At the r2SCAN+rVV10 level, Cs₃Cd₂F₇ in #139 shows a theoretical band gap of 4.5 eV.
According to HSE, Ca₂FeH₆ in #225 has a theoretical band gap of 3.9 eV.
At the HSE level, LiLuOF₂ in #63 shows a theoretical band gap of 6.6 eV.
According to HSE, MgNbO₃ in #2 has a theoretical band gap of 1.7 eV.
At the GW (G₀W₀@r2SCAN) level, CdS₂O₇ in #4 shows a theoretical band gap of 8.0 eV.
At the GGA-PBE level, Mg₃(BO₃)I₃ in #4 shows a theoretical band gap of 3.4 eV.
At the r²SCAN level, V₄C₂N in #11 shows a theoretical band gap of 0.0 eV.
According to HSE, Tl₆HgO₄ in #164 has a theoretical band gap of 1.3 eV.
According to r2SCAN+rVV10, Rb₂LiLaCl₆ in #14 has a theoretical band gap of 5.3 eV.
At the HSE level, BaAl2SiTe6 in P1 shows a theoretical band gap of 2.2 eV.
According to HSE, CsCd₂Zn₂Sb₃ in #194 has a theoretical band gap of 0.5 eV.
According to HSE, Li2BeP4O12 in I-4 has a theoretical band gap of 7.8 eV.
According to r²SCAN, NbIrSi in F-43m has a theoretical band gap of 0.7 eV.
According to GGA-PBE, DyMg₈ in #139 (remark: 4f levels left out) has a theoretical band gap of 0.0 eV.
According to an optimally tuned hybrid with spin-orbit coupling, Ba2GaSbO6 in Fm-3m has a theoretical band gap of 2.7 eV.
At the HSE level, LiLa(CN₂)₂ in #11 shows a theoretical band gap of 4.3 eV.